Formula; Space group; Functional; Remark; Result
ZnGeS3O12; R3c; DFT-r2SCAN; without LO-TO splitting; highest Γ-point phonon frequency 1352 cm^-1
ScAuGe; F-43m; DFT-r2SCAN; -; "maximum phonon frequency 271 cm^-1; highest Γ-point LO phonon wavenumber 234 cm^-1; average phonon frequency 161 cm^-1; Debye temperature ΘD based on the mean phonon frequency ⟨ω⟩ 309 K; max. phononic bandgap width 46 cm^-1; ZPVE 29.9 meV atom⁻¹"